Computed values

formula  symmetry  system  functional  remark  result
OH-terminated m-ZrO<sub>2</sub>(-111) (4.5 bridging OH nm⁻²)  -  F atom (bonded to S, and to Zr of the surface) of intact adsorbed SF6, adsorbate coverage of 0.75 per nm²  r²SCAN on r²SCAN+rVV10 geometries  less sure, as electrons probably drifted into a level that the hole pulls down  final-state Bader charge of F, including the core-hole charge 0.02 e; increase in the adsorbate's Bader electron population with the core hole (an overestimate of the charge transfer) 0.13
bare hexagonal La2O3(0001)  -  F atom (bonded to 3 La of the surface; F-surface La 2.36 to 2.98 Å) of reacted XeF2 (split into Xe (on La) and 2 × F (on La)), coverage 0.83 per nm²  r²SCAN on r²SCAN+rVV10 geometries  other products may be lower; a little less sure, as it converged slowly  final-state Bader charge of F, including the core-hole charge -0.03 e; increase in the adsorbate's Bader electron population with the core hole (an overestimate of the charge transfer) 0.20
WSi2  I4/mmm  F trapped at a vacancy of W, F next to 1 Si  r²SCAN  -  net Bader charge of fluorine -0.94 e; QTAIM atomic basin volume of F 9.9 Å3
(111)-oriented bixbyite In<sub>2</sub>O<sub>3</sub> with a bare surface  -  F atom (in F5W; bonded to W; F-W 1.88 Å) of reacted WF6 (split into F5W (on In and O) and F (on In)), adsorbate coverage of 0.56 per nm²  r²SCAN on r²SCAN+rVV10 geometries  other products may be lower  Bader charge on F in the ground state -0.62 e
an extra F atom in amorphous Ru70Ta30  -  in one cell, at the most stable site, with nearby atoms Ta 2.16, Ta 2.20, Ta 2.24, Ru 2.29 Å away  r²SCAN  a most stable site has a host atom moved to another place, and a lower one may have been missed; a learned potential made the glass  Bader effective charge of F -0.82 e; approximate partial atomic volume of fluorine 8.4 Å3; Δr<sub>max</sub> over all host atoms (found for Ru) 3.19 Å
pentatitanium trisilicide  P6<sub>3</sub>/mcm  one F atom captured by the Ti monovacancy, energetically most favorable Ti site, F adjacent to 5 Ti  r²SCAN  -  net Bader charge of fluorine -0.85 e; QTAIM atomic basin volume of F 10.8 Å3
Si(100)-(2×1), with one OH and one H on each dimer, and every OH on the same side of the row  -  F atom (in a molecule with no bond to the surface; bonded to Cl; accepting an H bond from O; one of 2 alike) of intact adsorbed ClF3, coverage 0.85 per nm²  r²SCAN on r²SCAN+rVV10 geometries  the surface is metastable, as it has a lower form; at best metastable, as a reacted form is lower  Bader charge on F in the ground state -0.56 e; range (max − min) of F 1s shifts over like atoms in the initial-state approximation 0.57 eV
bare β-Si3N4(0001)  -  F atom (in CHF; bonded to C) of reacted CHF3 (split into CHF (on N) and 2 × F (on Si)), coverage 0.67 per nm²  r²SCAN on r²SCAN+rVV10 geometries  the surface is metastable, as it has a lower form; other products may be lower  Bader charge on F in the ground state -0.65 e